HSE gives MgYAl (P63/mmc) a density of states within about 0.2 eV of the Fermi level of 0.413 states/eV per atom.

HSE gives CoSn2 (I4/mcm) (+3% uniaxial strain along [110], other dimensions held) a density of states within about 0.2 eV of the Fermi level of 0.322 states/eV per atom, an energy relative to the unstrained cell of 10.63 meV/atom and a uniaxial stress, positive in tension of 5.953 GPa.

OFR2 predicts that Au2Cu (P4/nmm) has a density of states within about 0.2 eV of the Fermi level of 0.292 states/eV per atom.

GGA-PBEsol predicts that TiNiAl (P63/mmc) has a density of states within about 0.2 eV of the Fermi level of 0.734 states/eV per atom.

r²SCAN predicts that NbRuNiAl (I-4m2) (at 4 GPa) has a density of states within about 0.2 eV of the Fermi level of 0.582 states/eV per atom and a mean Fermi velocity of 2.474 10⁵ m/s.

LDA predicts that LaMgAuAg (R3m) has a density of states within about 0.2 eV of the Fermi level of 0.649 states/eV per atom and a mean Fermi velocity of 5.139 10⁵ m/s.

HSE gives ZrIr2SSe5 (Cm) (at 3 gigapascals) (remark: doubtful: the average over energy may be far from the value at the Fermi level itself, and can even change the other way) a density of states within about 0.2 eV of the Fermi level of 0.387 states/eV per atom.

r²SCAN gives Hf2V2CN2 (Imm2) a density of states within about 0.2 eV of the Fermi level of 0.535 states/eV per atom.

r²SCAN gives Y2Ni2Al (Immm) (with the lattice vectors of Er2Ni2Al) a density of states within about 0.2 eV of the Fermi level of 0.619 states/eV per atom.

LDA gives Ag3BiS2Te2 (C2) a density of states within about 0.2 eV of the Fermi level of 0.620 states/eV per atom.

GGA-PBEsol gives Ti3Cu4Si2 (P-62m) a density of states within about 0.2 eV of the Fermi level of 0.467 states/eV per atom, a shear modulus (Hill average) of 87.56 GPa, a Young's modulus (Hill average) of 222.8 GPa, an elastic constant C11 of 265.0 GPa, an elastic constant C12 of 97.60 GPa and an elastic constant C13 of 126.2 GPa.

WC predicts that NbW (Cmm2) has a density of states within about 0.2 eV of the Fermi level of 0.685 states/eV per atom.

r²SCAN predicts that Ta8Pd (I4/mmm) (at 3 GPa) has a density of states within about 0.2 eV of the Fermi level of 0.704 states/eV per atom.

HISS predicts that Hf2IrCo3 (R-3m) has a density of states within about 0.2 eV of the Fermi level of 0.473 states/eV per atom, a spin polarisation near the Fermi level of -19.04 % and a largest spin moment on one atom of 1.894 μB.

HSE gives MoPt2 (Immm) (+0.8% equibiaxial strain in (100)) a density of states within about 0.2 eV of the Fermi level of 0.489 states/eV per atom, a mean Fermi velocity of 6.490 10⁵ m/s, an energy relative to the unstrained cell of 3.516 meV/atom and a mean in-plane stress, positive in tension of 4.689 GPa.

r²SCAN predicts that Mg7Ga (Fm-3m) has a density of states within about 0.2 eV of the Fermi level of 0.403 states/eV per atom.

GGA-PBEsol gives Hf2NbC3 (P-3m1) (+0.8% uniaxial strain along [0001]) a density of states within about 0.2 eV of the Fermi level of 0.267 states/eV per atom, an energy relative to the unstrained cell of 1.133 meV/atom and a uniaxial stress, positive in tension of 3.618 GPa.

LDA predicts that YSc2Pd3 (P4/mmm) has a density of states within about 0.2 eV of the Fermi level of 0.664 states/eV per atom.

r2SCAN+rVV10 predicts that ordered Sr0.5Ca0.5Co2Ge2 (Cmmm) has a density of states within about 0.2 eV of the Fermi level of 0.367 states/eV per atom.

BEEF-vdW predicts that Ta2ZnAl (Amm2) has a density of states within about 0.2 eV of the Fermi level of 0.489 states/eV per atom and a mean Fermi velocity of 3.731 10⁵ m/s.

SG4 gives ordered ScTe0.5Se0.5 (P-6m2) (+4.5% strain along [0001], no Poisson relaxation) a density of states within about 0.2 eV of the Fermi level of 0.876 states/eV per atom, a mean Fermi velocity of 2.907 10⁵ m/s, an energy relative to the unstrained cell of 17.71 meV/atom and a uniaxial stress, positive in tension of 5.290 GPa.

r²SCAN gives Ti2CO (I41/amd) a density of states within about 0.2 eV of the Fermi level of 0.372 states/eV per atom.

rSCAN gives Sn2SiC (P3m1) a density of states within about 0.2 eV of the Fermi level of 0.136 states/eV per atom.

rev-vdW-DF2 gives NbSi (Cmcm) a density of states within about 0.2 eV of the Fermi level of 0.552 states/eV per atom and a mean Fermi velocity of 5.113 10⁵ m/s.

r²SCAN predicts that WSn2SSe5 (P3m1) has a density of states within about 0.2 eV of the Fermi level of 0.188 states/eV per atom.

BEEF-vdW gives LuPt3B (P4mm) a density of states within about 0.2 eV of the Fermi level of 0.188 states/eV per atom.

PBEsol+SOC predicts that IrAg2In3 (P2/m) has a density of states within about 0.2 eV of the Fermi level of 0.442 states/eV per atom.

TASK predicts that Ti4V (I4/m) has a density of states within about 0.2 eV of the Fermi level of 1.758 states/eV per atom.

r2SCAN+SOC gives Ti2TaSn (Cmcm) a density of states within about 0.2 eV of the Fermi level of 0.814 states/eV per atom.

optB88-vdW predicts that Ti3O (R-3c) has a density of states within about 0.2 eV of the Fermi level of 0.598 states/eV per atom.

GGA-PBEsol gives TiNi4Cu (F-43m) (with the lattice vectors of ScNi4Cu) (remark: doubtful) a density of states within about 0.2 eV of the Fermi level of 0.673 states/eV per atom.

HSEsol+SOC gives SrAgIrGe2 (I-4m2) a density of states within about 0.2 eV of the Fermi level of 0.375 states/eV per atom.